ordered Ga0.25Sc0.75N in P-6m2, hexagonal | mBJ | calculated direct band gap: 2.530 eV